interstitial H near the interface of nitrided SiO2 on 4H-SiC(11-20), 2.1 Å into the amorphous SiO2 from interface 1, bonded to 1 N at charge +1, bonded to 1 Si at charge -1 by HSE (remark: one site in one model; its rebonding leaves an atom further out short of a bond; its depth differs with its charge; this method missed its lab check) → effective electron correlation energy, U_eff, of the defect in charge state 0 -1.99 eV
N on O's site near the interface of amorphous HfO2 on amorphous SiO2, 0.7 Å into the amorphous HfO2 from interface 1, at a site bonded to 1 Hf + 1 Si by r²SCAN (remark: one site in one model; the same calculation in HSE06 missed its lab check) → effective electron correlation energy, U_eff, of the defect in charge state 0 0.13 eV
In on Si's site near the interface of amorphous SiO2 on amorphous InGaZnO4, 0.2 Å into the amorphous SiO2 from interface 1, at a site bonded to 4 O by HISS (remark: one site in one model; involves a charge at which the stack's own anions bond to each other; a charge may be bound only by the small cell; the same calculation in HSE06 missed its lab check) → effective electron correlation energy, U_eff, of the defect in charge state 0 0.98 eV
nitrogen vacancy near the a-Al2O3/a-Si3N4 interface, 4.1 Å from interface 2 in a-Si3N4, coordinated by 2 Si by HISS (remark: one site in one model; its rebonding leaves an atom further out short of a bond; not converged with the cell's size; the same calculation in HSE06 missed its lab check) → effective electron correlation energy, U_eff, of the defect in charge state +2 -0.66 eV
an N vacancy near the interface of pseudomorphic Al0.5Ga0.5N on GaN(0001), 0.9 Å into the GaN from interface 2, the N face, (000-1), of GaN against Al0.5Ga0.5N, at a site bonded to 1 Al + 3 Ga by HISS (remark: one site in one model; the same calculation in HSE06 missed its lab check) → effective electron correlation energy, U_eff, of the defect in charge state +2 -0.16 eV, effective electron correlation energy, U_eff, of the defect in charge state +1 2.81 eV, effective electron correlation energy, U_eff, of the defect in charge state 0 0.17 eV
an O vacancy near the interface of amorphous La2O3 on amorphous HfO2, 1.2 Å into the amorphous La2O3 from interface 1, at a site bonded to 1 Hf + 3 La by TASK (remark: one site in one model; includes a wider rearrangement of the stack; not converged with the cell's size; a lower structure may be missing; the same calculation in HSE06 missed its lab check) → effective electron correlation energy, U_eff, of the defect in charge state +1 0.81 eV
an N dangling bond (backed by three Ga) near the interface of Si3N4 on GaN(1-100), 0.8 Å into the GaN from interface 1 by HISS (remark: one site in one model; the carrier is trapped on other atoms nearby; the same calculation in HSE06 failed its lab check on Si and SiC) → effective electron correlation energy, U_eff, of the defect in charge state 0 0.44 eV
Ge vacancy near the SiO2/strained Si0.5Ge0.5(001) interface (in-plane lattice parameter of Si), 2.0 Å deep in Si0.5Ge0.5 from interface 2, site coordinated by 1 Ge and 3 Si by HSE (remark: one site in one model; a nearby site is lower; a lower state of another sort isn't counted; the defect moves or rebonds away from this site; includes a wider rearrangement of the stack; not converged with the cell's size; this method missed its lab check) → effective electron correlation energy, U_eff, of the defect in charge state -1 -0.23 eV
H at an interstitial site near the interface between the MoS2 monolayer and its amorphous HfO2 overlayer, 0.4 Å into monolayer MoS2 from interface 2, bonded to 1 O in charge state +1 and to 1 S in charge state -1 by TASK (remark: one site in one model; the same calculation in HSE06 missed its lab check) → effective electron correlation energy, U_eff, of the defect in charge state 0 -2.39 eV
gallium on the hafnium site near the interface of a-HfO2 on a-InGaZnO4, 0.6 Å from interface 2 in a-HfO2, coordinated by 8 O by HSE (remark: one site in one model; involves a charge at which the stack's own anions bond to each other; this method missed its lab check) → effective electron correlation energy, U_eff, of the defect in charge state 0 -0.26 eV
O interstitial in amorphous InGaZnO4 (cooling rate 270 K/ps), at a site where it rests at charge 0 as a peroxide ion, with O bonded to Ga at 1.84 Å, Zn at 2.01 Å, and O bonded to In at 2.13 Å by r²SCAN (remark: a learned potential made the glass; not checked against measurements, and a related check on crystals missed; a single hole may be bound too weakly; one site in one model; a lower form of another sort isn't counted; the holes would rather be in the valence band) → effective correlation energy U -0.64 eV
oxygen vacancy near the a-Y2O3/a-SiO2 interface, 3.7 Å from interface 1 in a-Y2O3, coordinated by 3 Y by HSE (remark: one site in one model; a lower structure may be missing; this method missed its lab check) → effective electron correlation energy, U_eff, of the defect in charge state +1 0.29 eV
vacant O site near the interface of orthorhombic-phase HfO2(100) on amorphous Al2O3, distance into orthorhombic HfO2 from interface 2: 2.8 Å, site with 4 Hf bonds by HISS (remark: one site in one model; the same calculation in HSE06 missed its lab check) → effective electron correlation energy, U_eff, of the defect in charge state 0 1.73 eV, effective electron correlation energy, U_eff, of the defect in charge state -1 0.28 eV
a Ga vacancy near the interface of SiO2 on the polar faces of Al0.25Ga0.75N, 1.2 Å into the Al0.25Ga0.75N from interface 2, the N face, (000-1), of Al0.25Ga0.75N against SiO2, at a site bonded to 4 N by TASK (remark: one site in one model; includes a wider rearrangement of the stack; not converged with the cell's size; the same calculation in HSE06 missed its lab check) → effective electron correlation energy, U_eff, of the defect in charge state +1 -0.35 eV
missing indium atom near the interface of In0.5Ga0.5As coherently grown on InP(001), 5.1-Å depth into In0.5Ga0.5As relative to interface 1, bonded to 4 As atoms by HISS (remark: one site in one model; the same calculation in HSE06 missed its lab check) → effective electron correlation energy, U_eff, of the defect in charge state -2 0.28 eV
an O vacancy near the interface of Si4O5N2 on Si(001), 4.8 Å into the amorphous Si4O5N2 from interface 2, at a site bonded to 2 Si by TASK (remark: one site in one model; the carrier is trapped on other atoms nearby; its rebonding leaves an atom further out short of a bond; not converged with the cell's size; the same calculation in HSE06 missed its lab check) → effective electron correlation energy, U_eff, of the defect in charge state +1 -0.92 eV